Simulation summary

When PbZrSrBaO6 [P4_2/mmc] is calculated with MACE-MPA-0 (machine-learned potential), the compression modulus is 128 GPa.
When Ga5In2P7 [R3m] is calculated with GFN1-xTB (tight binding), the compression modulus is 71 GPa.
When Al6Sb5P [Cm] is calculated with MACE-MPA-0+D3(BJ) (machine-learned potential), the compression modulus is 63 GPa.
When Sc4Al3Ru [Im-3m] is calculated with PBE, the compression modulus is 94 GPa.
We ran SevenNet-l3i5+D3(BJ) (machine-learned potential) on ZnCdMgO3 [P2_1/m] and found that its compression modulus is 149 GPa.
When PdSeS [P2_1/c] is calculated with PET-OMAD-S (machine-learned potential), the compression modulus is 36 GPa.
When SnTi3Mg2O10 [Cm] is calculated with SevenNet-l3i5 (machine-learned potential), the compression modulus is 150 GPa.
We ran r2SCAN on ordered Mg0.5Zn0.5Ge2O5 [Amm2] and found that its compression modulus is 193 GPa.
When beta-V2Mn2O7 is calculated with PET-OMat-S (machine-learned potential) (remark: not the ground state), the compression modulus is 97 GPa.
We ran PET-OMAD-S (machine-learned potential) on MoTiC [P3m1] (remark: doubtful: the cell is unstable against strain in DFT) and found that its compression modulus is 212 GPa.
When ordered Sc0.4In0.2Al0.1Ga0.3N [Cm] is calculated with SevenNet-l3i5 (machine-learned potential), the compression modulus is 196 GPa.
We ran AM05 on rock-salt YP [Fm-3m] and found that its compression modulus is 90 GPa.
We ran MACE-MPA-0 (machine-learned potential) on ZnSiN2 [R3m] and found that its compression modulus is 163 GPa.
When Ru [Fm-3m] is calculated with PBEsol, the compression modulus is 343 GPa. When Ru (hcp, P63/mmc) is measured, the bulk modulus is 320.8 GPa.
When Sc2Au2SnGe [P-4m2] is calculated with r2SCAN, the compression modulus is 104 GPa.
We ran PET-OMat-S (machine-learned potential) on AuNiSn [I4/mmm] and found that its compression modulus is 103 GPa.